DFT results

interstitial H near the interface of orthorhombic Hf0.5Zr0.5O2(100) on amorphous SiO2, 2.8 Å into the amorphous SiO2 from interface 2, bonded to 1 O at charge +1, bonded to 1 Si + 1 Zr at charge -1 / HISS (remark: one site in one model; a metastable level in HSE06; its depth differs with its charge; the same calculation in HSE06 missed its lab check) / Et − EV (+1/0, o-Hf0.5Zr0.5O2) 5.70 eV / Et − EV (0/-1, o-Hf0.5Zr0.5O2) 3.03 eV